First-principles data

- RhIn2(011) surface (Fddd), slab: large: DFT (r2SCAN) Ead of H using r²SCAN -0.42 eV, Ead of S using r²SCAN -1.01 eV, E_ads(H) − E_ads(S) (r2SCAN) 0.59 eV
- CuInPb2(001) surface (I4/mcm), slab: large: DFT (r2SCAN) Ead of H using r²SCAN 0.77 eV
- Ag13Cu4Te3I15(100) surface (Pmm2), slab: large: DFT (r2SCAN) Ead of H using r²SCAN -0.07 eV, ΔE_ads(CO) at the r²SCAN level -0.83 eV, r2SCAN adsorption energy of H relative to that of CO 0.75 eV
- Hf8Ti16TlC16S12(0001) surface (P-6m2), slab: large: DFT (r2SCAN) Ead of H using r²SCAN -0.13 eV
- Ni2AlSi (P63/mmc), slab: large: DFT (r2SCAN) (remark: −0.69 eV on another face) Ead of H using r²SCAN -0.45 eV
- CoP (P21/c), (100) surface, slab: large: DFT (r2SCAN) Ead of H using r²SCAN -0.18 eV, Ead of S using r²SCAN -0.28 eV, E_ads(H) − E_ads(S) (r2SCAN) 0.10 eV
- TbNi2Si3(114) surface (I4/mmm): DFT (r2SCAN) Ead of H using r²SCAN -0.76 eV, ΔE_ads(CO) at the r²SCAN level -1.93 eV, r2SCAN adsorption energy of H relative to that of CO 1.17 eV
- Nb3Se4(10-10) surface (P63/m), slab: large: DFT (r2SCAN) Ead of H using r²SCAN -1.00 eV
- LaInPb5 (Cm), (31-1) surface, slab: large: DFT (r2SCAN) Ead of H using r²SCAN 0.10 eV, ΔE_ads(CO) at the r²SCAN level -0.71 eV, r2SCAN adsorption energy of H relative to that of CO 0.81 eV
- full-Heusler Co2TiSi(110) surface, slab: large: DFT (r2SCAN) Ead of H using r²SCAN -0.93 eV, Ead of N using r²SCAN -1.85 eV, E_ads(H) − E_ads(N) (r2SCAN) 0.92 eV
- Hf4NiAg2Te(010) surface (Cmcm), slab: large: DFT (r2SCAN) Ead of H using r²SCAN -0.29 eV, Ead of Cl using r²SCAN -1.16 eV, E_ads(H) − E_ads(Cl) (r2SCAN) 0.86 eV
- Tb6ThSe8(101) surface (Cmmm): DFT (r2SCAN) Ead of H using r²SCAN -0.16 eV
- Sc5Hf6N12(001) surface (Cmcm): DFT (r2SCAN) Ead of H using r²SCAN -0.61 eV
- NbIr3Ga2(001) surface (C2/m), slab: large: DFT (r2SCAN) Ead of H using r²SCAN -0.24 eV
- CuZr8N8S5(0001) surface (P3m1): DFT (r2SCAN) Ead of H using r²SCAN -1.26 eV
- HfTi2N3(130) surface (Immm), slab: large: DFT (r2SCAN) Ead of H using r²SCAN -0.40 eV